Simulation summary

Formula & Symmetry & Theory & Refractive-index anisotropy Δn at 589 nm (when below the direct energy gap) & Refractive index at 589 nm (for photon energies below the direct gap) \\
\hline
Rb2Ni3S4 & Fmmm & r²SCAN+rVV10 with independent particles and HSE06's gap, at 589 nm & 0.134 & 2.64 \\
Li$_{2}$Ge$_{3}$ON$_{4}$ & #4 & r²SCAN+rVV10 with independent particles and HSE06's gap, at 589 nm & 0.026 & 2.09 \\
TeBr2Cl2 & P2/c & r²SCAN+rVV10 with independent particles and HSE06's gap, at 589 nm & 0.406 & 2.49 \\
ZrOS & P213 & r²SCAN with independent particles and HSE06's gap, at 589 nm & 0.000 & 2.68 \\
barium magnesium molybdenum nitride (Ba$_{2}$MgMoN$_{4}$) & #82 & r²SCAN with independent particles and HSE06's gap, at 589 nm & 0.185 & 2.58 \\
Zn$_{2}$GeSe$_{2}$S$_{2}$ & #42 & r²SCAN with independent particles and HSE06's gap, at 589 nm & 0.059 & 2.60 \\
CsBr4Cl & Cmcm & r²SCAN+rVV10 with independent particles and HSE06's gap, at 589 nm & 0.913 & 2.20 \\
rubidium platinum sulfide (Rb$_{2}$Pt$_{3}$S$_{4}$) & #69 & r²SCAN+rVV10 with independent particles and HSE06's gap, at 589 nm & 0.074 & 2.72 \\